Crystal  Symmetry  Case  Theory  Result  experiment
Cd2Si2As3P  #5  -  r2SCAN meta-GGA  static k value 13.4  -
LiIrSn4  I4/mcm  -  r2SCAN+rVV10  elastic shear modulus 58 GPa; Young's modulus (Y) 143 GPa  -
sodium bismuth disulfide (NaBiS2)  #15  -  r2SCAN meta-GGA  heat of formation -0.86 eV per atom  -
CrAlB  #63  spin-orbit: if heavy  r2SCAN meta-GGA  ρel-ph (T = 300 K, lowest-resistivity direction) 17.11 μΩ-cm; ratio of the largest to the smallest principal resistivity 6.01; ρph(77 K) from Ziman's formula (r2SCAN, with any SOC correction) 1.48 μΩ-cm; r2SCAN phonon-limited temperature coefficient of resistivity α at room temperature with any correction for spin-orbit coupling 0.481 % per K; electron transport relaxation time τtr at room temperature (Drude model, r2SCAN, incl. any SOC correction) 45.6 fs; unscreened plasma frequency (r2SCAN, spin-orbit corrected where applicable) 1.91 eV  -
Sr2CuNb5O10  #28  -  r2SCAN meta-GGA  magnetic moment per atom 0.00 μB per atom  -
LaAgZnTeO6  #4  temperature: 300  r2SCAN meta-GGA  lattice thermal conductivity κL in the c direction at room temperature from the phonon BTE with the r2SCAN functional 1.47 W/m·K  -
Heusler TmPd2Sn  -  (1 1 1) face  r2SCAN meta-GGA  workfunction 4.56 eV  -
ZrTiInC  P63mc  -  GGA-PBEsol  compression modulus 132 GPa  ZrTiInC (MAX 211): bulk modulus 131 GPa (anvil cell compression)
CsAu9Ga16  #123  -  r2SCAN+rVV10  mean atomic volume 20.1 Å³/atom  -
wurtzite-stannite Cu2CdSiSe4  -  -  r2SCAN meta-GGA  compression modulus 66 GPa  -
Li3UO3N  #44  -  r2SCAN meta-GGA  magnetic moment per atom 0.00 μB per atom  -
BaGaP2N5  #19  -  HSE06 hybrid DFT  calculated electronic band gap 4.96 eV  -
WMoTe4  #187  carriers: holes  a thermal average over PBEsol's bands (fitted to HSE06's, with spin-orbit coupling)  conductivity effective mass of holes from the HSE06 band structure 0.578 m_0  -
YIn2O4  #166  -  a learned potential, on a structure that the potential relaxed and DFT didn't  MLIP-relaxed volume (no DFT relaxation) 14.76 Å³/atom; energy of formation ΔEf from a machine-learned interatomic potential at the geometry optimized with that potential rather than DFT -2.390 eV per atom; machine-learned force field energy above the hull of competing phases (MLFF-optimised geometry, not optimised by DFT) 178 meV/atom  -
SrLaZrTaO4N2  #7  -  HSE06 hybrid DFT  magnetic moment per atom 0.00 μB per atom  -
V7Fe17Ga4Al4  #139  -  r2SCAN meta-GGA  heat of formation -0.18 eV per atom  -
ZrIBr  #8  temperature: 300  r2SCAN+rVV10  largest principal value of the r2SCAN BTE lattice thermal conductivity tensor at room temperature 13.27 W/m·K; directionally averaged lattice thermal conductivity κl at room temperature for a monoisotopic composition (Peierls–Boltzmann equation, r2SCAN) 8.39 W/m·K; 4-phonon to total scattering rate ratio for heat-carrying modes (phonon BTE, r2SCAN, 300 K) 2.7 %; cutoff MFP giving half of the total lattice thermal conductivity at room temperature by the BTE with the r2SCAN meta-GGA 74.2 nm; r2SCAN-BTE κl ∥ a at room temperature 1.08 W/m·K; κ_lat,b (300 K, BTE, r2SCAN) 13.27 W/m·K  -
SrMg2N2  #194  (0001) face  r2SCAN meta-GGA  γ_surf 1.02 J m⁻²  -
zinc monoselenide (ZnSe)  -  -  HSE06 with spin-orbit coupling where it matters, at 300 K  HSE06 electron DOS mass 0.14 m_0  -
NbON  Pca21  (010) surface  r2SCAN+rVV10  γ_surf 1.71 J m⁻²  -
CoCuAl3  P-3m1  -  phonons alone in r2SCAN, at 300 K  r2SCAN electron mean free path at room temperature, including any spin-orbit correction 22.9 nm; phonon-limited electrical resistivity at room temperature 7.87 μΩ-cm  -
indium thiobromide (InSBr)  #61  -  HSE06 hybrid DFT  heat of formation -0.79 eV per atom  -
Sr2Si5N8  #31  -  r2SCAN meta-GGA  mean atomic volume 12.1 Å³/atom  -
2H-LiTaSe2  #194  -  r2SCAN+rVV10  mean atomic volume 17.8 Å³/atom  -